Computed values

Task: estimate the harmonic transition-state theory on optB88-vdW//rev-vdW-DF2 result for the reaction MoH2Cp2* → MoH2(cyclo[CCHCHCHCH])(Cp)* + H* on Mo(110) precovered with 11.4 O per nm² (supercell area of 1.75 nm²) (remark: the same calculation in rev-vdW-DF2 missed its lab check on clean surfaces' barriers; the layer has a lower arrangement that the search missed; the barrier may be far too high, as the path may not begin at the reactant's lowest pose; may be too fast, as any rise to the separated fragments isn't counted).
Answer: log10 of the reactive sticking coefficient at 300 °C, neglecting site blocking by the layer 0.0

Q: What does harmonic transition-state theory on RPBE//rev-vdW-DF2 give for the reaction Ru(dmbd)(CO)3* → Ru(dmbd)(CO)2* + CO* on Ru(10-15) precovered with 5.9 NH per nm² (1.69 nm² cell, dmbd: 2,3-dimethylbutadiene) (remark: the barrier may be far too high, as the path may not begin at the reactant's lowest pose; the layer rearranges into a higher form than its reference, and a lower one may exist; the search may have missed a lower arrangement of the layer; the barrier may be far too high, as the top wasn't joined to the reactant; no saddle, as the path falls straight to the products; may be too fast, as any rise to the separated fragments isn't counted)?
A: The log10 of the reactive sticking coefficient at 300 °C, neglecting site blocking by the layer is -6.0.